When Zr₃RhZn₂ in P4/mmm is calculated with r2SCAN, the dNN(Zr–Rh) is 2.84 angstrom and the dNN(Zr–Zn) is 2.88 angstrom. We ran r2SCAN+rVV10 on Cs₂RbGe₂Cl₇ in C2/m and found that its dNN(Ge–Cl) is 2.39 angstrom, its dNN(Cs–Cl) is 3.42 angstrom and its dNN(Rb–Cl) is 3.60 angstrom. We ran r2SCAN on ScNiPdPt in Pmmm and found that its dNN(Ni–Pt) is 2.73 angstrom and its dNN(Sc–Pd) is 2.73 angstrom. We ran r2SCAN+rVV10 on C₁₂H₁₆Br₂N₂Na₂O₇S₂ in C2 and found that its dNN(Na–O) is 2.37 angstrom. When Sr₂ScNi₃As₄ in P4̄m2 is calculated with r2SCAN, the dNN(Ni–As) is 2.39 angstrom, the dNN(Sc–As) is 2.63 angstrom and the dNN(Sr–As) is 3.20 angstrom. When RbCuCrTeSeS in P2₁/m is calculated with r2SCAN, the dNN(Cr–S) is 2.37 angstrom, the dNN(Cu–Se) is 2.37 angstrom, the dNN(Cu–Te) is 2.60 angstrom and the dNN(Rb–S) is 3.28 angstrom. We ran r2SCAN+rVV10 on C₁₈H₁₅AlCl₃P in P1̄ and found that its dNN(C–H) is 1.08 angstrom, its minimum C–C interatomic distance is 1.39 angstrom, its dNN(C–P) is 1.80 angstrom and its dNN(Al–Cl) is 2.12 angstrom. When LaMoO4F in P21/c is calculated with r2SCAN, the dNN(Mo–O) is 1.73 angstrom and the dNN(La–F) is 2.34 angstrom.